Calculated properties

Within rev-vdW-DF2, N* on Ru(0001) with 9.8 pre-adsorbed NH* per nm² (in-plane cell area 1.02 nm²) is found to have a Bader charge on the adsorbate (net) of -0.82 e, a work function shift upon adsorption of 0.14 eV and a largest harmonic frequency of the adsorbed species of 567 cm⁻¹.
Within ωB97X-D3(BJ), the TS of the ligand exchange AlF$_{3}$(g) + Si$_{2}$H$_{6}$(g) → AlHF$_{2}$(g) + SiH$_{3}$SiH$_{2}$F(g) (on the S = 0 spin surface) is found to have a forming Si–F bond length of 1.92 Å and a Mayer bond order between the bond-forming Si and F atoms of 0.48.
the reaction HCOOH* → COOH* + H* on Mo(110) precovered with 2.7 CH2CHCH2 per nm² (1.12 nm² cell) was studied in harmonic transition-state theory on RPBE//rev-vdW-DF2, where its log10(k$_{f}$/s⁻¹) at 200 °C equals 13.0, its log10(k$_{f}$/s⁻¹) at 300 °C equals 13.1, its log10(k$_{f}$/s⁻¹) at 400 °C equals 13.1 and its log10 of the reverse rate constant in s⁻¹ at 300 °C, per site at unit coverages equals 4.2.
Within r2SCAN+rVV10, one Nb atom on unsupported monolayer 1H-MoS$_{2}$ with a 21.8° tilt boundary of pentagon-heptagon pairs, Mo-Mo bonded (adsorption geometry, 120-atom sheet under periodic boundary conditions) (remark: the cell has a second, opposite boundary) is found to have a highest occupied molecular orbital (HOMO) energy with respect to the vacuum on the atom's side of the sheet of -5.36 eV and a bottom empty electronic level, measured from the vacuum level on the side where the atom sits of -5.07 eV.
Within binary-encounter-Bethe (BEB) theory on Hartree-Fock orbitals with an ωB97M-V threshold, gaseous GaMe3(OMe2) (name: (dimethyl ether)trimethylgallium) (remark: not checked against measurements) is found to have a total electron-impact ionization cross section Q$_{ion}$(10 eV) of 0.365 Å², a total electron-impact ionization cross section Q$_{ion}$(12 eV) of 1.04 Å², a total electron-impact ionization cross section Q$_{ion}$(15 eV) of 2.53 Å², a total electron-impact ionization cross section Q$_{ion}$(20 eV) of 6.71 Å², a total electron-impact ionization cross section Q$_{ion}$(30 eV) of 12.9 Å² and a total electron-impact ionization cross section Q$_{ion}$(50 eV) of 18.2 Å².
Within rev-vdW-DF2, N/Ti-terminated TiN(100) with adsorbed Ti(NH$_{2}$)(HI)I$_{2}$ (remark: this method missed its lab check; a bond is so stretched that an adsorbate may be little more than its pieces; some starts fell apart, so it may be short-lived) is found to have a formation energy taking Ti(s), HI(g), NH$_{3}$(g) and H$_{2}$(g) as the reference states of -5.77 eV.
Within transition-state theory on optB88-vdW//r2SCAN+rVV10, dimethylbis(methylcyclopentadienyl)hafnium adsorbed on a full inhibitor layer of acetic acid (bound by AcOH + NH2* → C2H3O2* + NH3; 4.3 per nm²), less one molecule per cell, on amorphous Si3N4 with 4.3 NH2 and 4.3 NH per nm² (1.16 nm² cell, gas at 10 Pa) (remark: not checked against measurements; crowded by its periodic images; one patch of a glass that a learned potential made; the slab has a lower form; with estimated vibrations) is found to have a log10 θ$_{eq}$ of the intact molecule at 250 °C, neglecting reactions of -3.4.
Within HSE06 (relaxed in HSE06), amorphous indium gallium zinc oxide (In:Ga:Zn = 1:1:4 in atomic ratio) with interstitial oxygen (per-site values, averaged) (remark: a learned potential made the glass; not checked against measurements, and a related check on crystals missed; the RPA puts such levels lower in energy) is found to have an E$_{CBM}$ - E(0/-2) of 1.06 eV.
An O atom (bonded to 2 In and 2 Zn; to 3 In and 1 Zn without the defect; 3.44 Å from the defect) at interstitial H (charge +1; as a hydroxyl; nearest metals Zn at 2.6 Å, Zn at 2.6 Å, Zn at 2.7 Å, In at 2.9 Å and Ga at 3.1 Å) in InGaZnO$_{4}$ quenched into the amorphous state at 270 K ps⁻¹ was studied in r2SCAN (remark: such values missed their lab check; a learned potential made the glass), where its C_Q (e²qQ/h) of ¹⁷O equals -1.82 MHz and its electric field gradient asymmetry parameter equals 0.70.
Within r2SCAN+rVV10, charge-compensated Al-doped tetragonal HfO$_{2}$ (P42/nmc) with Al on 6.25% of cation sites and vacancies on 1.56% of O sites (coherent with the (001) plane of the polar phase at +1% biaxial strain, in its own most stable orientation, one SQS supercell (Hf$_{30}$Al$_{2}$O$_{63}$)) (remark: this method missed its lab check; the tetragonal cell is distorted, and is tetragonal only on average) is found to have a ⟨ε^S⟩, static relative permittivity of 28.8, a clamped static out-of-plane κ for a fourfold axis lying in the film plane of 33.8, a smallest eigenvalue of the static ε$_{r}$ tensor at zero strain change of 20.1, an intermediate principal value of the clamped static dielectric tensor of 31.9 and a maximum principal value of the clamped static dielectric tensor (constant strain) of 34.4.
Rh(Me-amd)(CO)2 adsorbed on Rh(111) (Me-amd: N,N'-dimethylacetamidinate) was studied in rev-vdW-DF2, where its ΔE$_{ZPE}$,ads equals -0.03 eV, its Bader charge on the adsorbate (net) equals -0.27 e, its work function change upon adsorption at one adsorbate per 1.57 nm² equals -0.88 eV and its largest harmonic frequency of the adsorbed species equals 3039 cm⁻¹.
Within CCSD(T)//ωB97X-D3(BJ), gaseous BBr (name: boron monobromide) (remark: not checked against measurements) is found to have an EA_adiab of 0.17 eV and an anion VDE of 0.42 eV.
The etch step H2O2(g) → H2O (near the surface, with no covalent bond to it) + O (on its neighbour Si and the site's own Si), with the surface's Si-Si (the named bond) parted (the first reaction of H2O2 near the Si-Si back bond of (*Si)2SiF2; once the site has reacted with 1 HF) on Si(111) capped by a monolayer of H, one on each topmost Si (surface area of 1.15 nm² per cell) was studied in rev-vdW-DF2//r2SCAN+rVV10 (remark: r2SCAN+rVV10 missed its lab check on barriers; another bond may react more easily), where its E$_{a}$ from the adsorbed state equals 0.27 eV, its energy of the TS referenced to the separated reactants equals -0.01 eV, its reverse activation energy equals 4.96 eV and its E$_{a}$,overall (largest rise from any state to a later one) equals 0.27 eV.
The N interstitial in ZB GaAs (charge 0, spin 1/2, about C2v symmetry, nucleus: As with 4 Ga at 2.47 to 2.56 Å, 3.88 Å from the atom with the most spin, mean of 2 alike) was studied in DD-PBE0 on HSE06 geometries (remark: the isotropic part lacks core polarization), where its ⁷⁵As isotropic hyperfine coupling constant a$_{iso}$ equals 34.7 MHz and its ⁷⁵As anisotropic hyperfine constant b (A∥ = a + 2b) equals 1.68 MHz.
Within r2SCAN-D4/SMD//B3LYP-D4, the aqueous cleavage of the Si-N bond of Si(NHSiH3)3-NH2 (a cluster model of silicon nitride) by HO2⁻ (keeping its O-O bond) (explicit solvation by 3 further H2O, 1 mol dm⁻³ etchant, by an associative mechanism) (remark: this method missed its lab check; the change with temperature is unreliable; ωB97M-V's Si-N barriers are far below those from measured etch rates) is found to have a log10 of the Eyring rate constant per bond (s⁻¹) at 80 °C and 1 M etchant of 4.5.
Within HSE06 at r2SCAN's lattice, the H interstitial in zinc-blende Si$_{0.5}$Ge$_{0.5}$ (F-43m) (an ordered alloy, charge -1, C3v symmetry, local vibrational mode: the highest of 3, mainly a stretch of Si-H) (remark: rough, as the stretch pulls hard on its neighbours) is found to have an ω$_{harm}$ (64-site cell, 1 k-point) of 1465 cm⁻¹.
Interstitial N in zinc-blende AlAs (F-43m) was studied in HSE06 (remark: a lower state may be missing; this method missed its lab check), where its most positive thermodynamically stable charge state equals 1 e and its lower end of the stable charge-state range equals -3 e.
Within r2SCAN, Al on Zr's site next to a vacancy of O in HfZrO4 (Pc) (polar orthorhombic phase, Hf and Zr in alternate (001) planes, charge +1, on the O site with 2 Zr at 2.04 to 2.16 Å and 1 Hf at 2.13 Å, atom: Al with 5 O at 1.82 to 1.95 Å, part of the defect) is found to have a QTAIM atomic charge of Al in the ground state of 2.49 e.
Within B2GP-PLYP-D3(BJ)//ωB97X-D3(BJ), the gas-phase ion-pair formation e⁻ + AlMe3(SMe2) → AlMe3⁻ + Me2S⁺ + e⁻ (remark: not checked against measurements) is found to have a 0 K thermochemical limit for the reaction of 9.38 eV.
the intrinsic stacking fault on (111) in a random zinc-blende ZnSe0.5Te0.5 alloy (without segregation) was studied in PBEsol on r2SCAN geometries (remark: the same calculation in r2SCAN missed its lab check), where its stacking fault energy equals 19.8 mJ/m².
An O atom (of a hydroxyl; neighbours Zn at 2.05 Å (which has 5 O), In at 2.16 Å (6 O), In at 2.63 Å (6 O); H at 0.975 Å; 0.97 Å from the defect) at interstitial H (charge +1; as a hydroxyl; nearest metals Zn at 2.4 Å, Ga at 2.5 Å, In at 2.6 Å, In at 2.9 Å and Ga at 3.0 Å) in amorphous multicomponent oxide with In, Ga and Zn cations in a mole ratio of 3:2:1 was studied in r2SCAN (remark: not checked against measurements; a learned potential made the glass; without the cell's charged background, about 0.2 eV higher per unit of positive charge; with the core hole its sign may differ), where its O 1s XPS binding energy shift (initial-state approximation) referenced to the mean of all O sites in the defect-free film equals 0.52 eV and its initial-state O 1s core-level shift (CLS) from the same atom's binding energy in the pristine structure equals 0.82 eV.
Within r2SCAN on r2SCAN+rVV10 geometries, a freestanding HfO$_{2}$ membrane with (111) faces and 5 cation layers, derived from the polar oIII polymorph (Pca2_1) (polar c axis, -3% in-plane biaxial strain, unpassivated, face labels refer to the polarization before relaxation) (remark: not checked against measurements) is found to have a total energy of the uncleaved crystal at matching strain relative to that of undeformed monoclinic bulk (space group P21/c) of 161.7 meV per cation.
Within r2SCAN + transition-state theory with an assumed prefactor, a single Zr adatom on L12-Al$_{3}$Zr(100) with mixed Al/Zr termination (ideal bulk truncation, energetically most favorable termination) (remark: this method missed its lab check on pure metals' adatoms; may include the magnetism of the slab's underside; no saddle was resolved above the path's highest minimum; the saddle point is unconfirmed; uses lower magnetic states in which it wasn't relaxed) is found to have a log10 of the defect diffusion coefficient in cm²/s at 300 °C of -7.0, a log10 of the surface diffusion coefficient for mass transport times layer thickness, δD_s in cm³/s, at 100 °C for the stoichiometric crystal of -54.9, a log10 of the surface diffusion coefficient for mass transport times layer thickness, δD_s in cm³/s, at 300 °C for the stoichiometric crystal of -39.0 and a log10 of the surface diffusion coefficient for mass transport times layer thickness, δD_s in cm³/s, at 400 °C for the stoichiometric crystal of -34.5.
Within PBE0-D3(BJ) on r2SCAN+rVV10 geometries, the reaction Si-O + H2 → Si-H + H-O of one molecule with one Si-O bond in Si$_{32}$P$_{4}$O$_{74}$ model of phosphosilicate glass with one phosphorus atom per eight silicon atoms (single typical site: bond length 1.62 Å, Si under attack with 4 O neighbors, departing O with 2 Si neighbors and a bond angle of 148°) (remark: barely checked against measurements; the glass is a bond-switching model; probably about 0.2 eV too low, to judge by coupled cluster on molecules) is found to have a transition-state energy relative to the gas-phase molecule and pristine glass of 2.72 eV and an E$_{act}$ with respect to the molecule's most favorable state next to the bond of 2.65 eV.
Within ωB97M-V/C-PCM//B3LYP-D4, Si-O scission by HF with HOAc (aqueous, SiO$_{2}$ modeled as the cluster Si(OH)$_{2}$F-OSi(OH)$_{3}$) (3 extra explicit H2O, [preassociated etchant] = 1 M, associative mechanism) (remark: this method missed its lab check; the change with temperature is unreliable) is found to have a per-bond log10 TST rate (rate in s⁻¹) for 1 M preassociated etchant at T = 80 °C of 5.2.
the gallium oxide Ga$_{2}$O$_{3}$ (C2/m) (β-Ga2O3 structure, b < c < a, β = 104°, uniaxial strain perpendicular to (100), in-plane lattice parameters fixed) was studied in r2SCAN, where its stiffness of the softest long-wavelength acoustic mode at a tensile strain of 6% equals 33.8 GPa and its stiffness of the softest long-wavelength acoustic mode at a tensile strain of 7.5% equals 32.3 GPa.
the gas-phase reaction ZnMe(NHMe) → ZnHMe + HN=CH2 was studied in PBE0-D3(BJ) (remark: not checked against measurements), where its molar enthalpy of reaction, Δ_rH_m, at 298 K equals 128.6 kJ/mol and its ΔS(298 K, 1 bar) for the reaction equals 122 J/(mol K).
SiGe (F-43m) with Ga on 3.7% of the Ge sites (8.7×10²⁰ cm⁻³) (ordered alloy, periodic array of neutral dopants, at the undoped r2SCAN lattice, site symmetry -43m) was studied in r2SCAN (remark: not checked against measurements), where its ⟨d$_{NN}$⟩ around Ga equals 2.381 Å, its off-centre displacement of gallium equals 0.00 Å and its average distance from the original host atom to its nearest neighbors before substitution equals 2.402 Å.
Within HSE06, a Ga vacancy defect paired with a Si substitutional on In in CuAu-I ordered In$_{0.5}$Ga$_{0.5}$As (ordered phase of the alloy, minimum-energy defect configuration at each q) (remark: not checked against measurements) is found to have a (0/-1) charge transition level above the VBM at +1.5% hydrostatic volume change of 0.156 eV, a CTL (0/-1) referenced to the valence band edge, +2% in-plane biaxial strain on (001) of 0.214 eV, a thermodynamic transition level (0/-1) relative to the valence band maximum, uniaxial stress along [100] (tetragonal axes) giving -1% strain, energetically preferred orientation of 0.056 eV and a thermodynamic transition level (0/-1) relative to the valence band maximum, uniaxial stress along [100] (tetragonal axes) giving +1% strain, energetically preferred orientation of 0.120 eV.
Within binary-encounter-Bethe (BEB) theory on Hartree-Fock orbitals with an ωB97M-V threshold, gaseous TiCl2(NEtMe) (name: dichloro(ethylmethylamido)titanium) (remark: not checked against measurements; Hartree-Fock's electronic state may differ from DFT's) is found to have a Maxwellian-averaged ionization rate coefficient at an electron temperature of 2 eV of 4.2e-16 m³/s, a Maxwellian-averaged ionization rate coefficient at an electron temperature of 3 eV of 3.4e-15 m³/s, a Maxwellian-averaged ionization rate coefficient at an electron temperature of 5 eV of 2.3e-14 m³/s and a Maxwellian-averaged ionization rate coefficient at an electron temperature of 10 eV of 1.3e-13 m³/s.
HCl adsorbed on GaN(0001), with NH2 on three in four of the top Ga atoms and NH3 on the rest (coverage 0.95 per nm², intact) was studied in HSE06-D3//r2SCAN+rVV10 (remark: not checked against measurements; the slab has an unscreened polarization field; at best metastable, as a reacted form is lower in r2SCAN+rVV10), where its E$_{ads}$ (negative for stable adsorption) equals -0.16 eV.
Within transition-state theory on r2SCAN+rVV10, the reaction C4H10O3P* + H2 → BuPO3H2 + H* at a full inhibitor layer of butylphosphonic acid (bound by BuPO3H2 + OH* → PC4H10O3* + H2O; 3.4 per nm²) on amorphous SiO$_{2}$ with 4.1×10¹⁴ OH/cm² (1.45 nm² supercell, gas pressure 10 Pa) (remark: this method missed its lab check on layers' densities and losses; one patch of a glass that a learned potential made; the slab has a lower form) is found to have an activation energy for reaction out of the adsorbed state from the Arrhenius equation at 250 °C of 1.36 eV, a log10(ν / s⁻¹) of the reaction out of the adsorbed state at 250 °C of 9.2, a log10 of the rate constant from the adsorbed state in s⁻¹ at 250 °C of -3.9, a log10(k_−1/s⁻¹) for the reverse step at 250 °C of 5.7, a −k$_{B}$ d ln k$_{des}$/d(1/T) of the gaseous product at 250 °C of 1.23 eV and a log10(A$_{des}$ / s⁻¹) for the gaseous product at 250 °C of 19.4.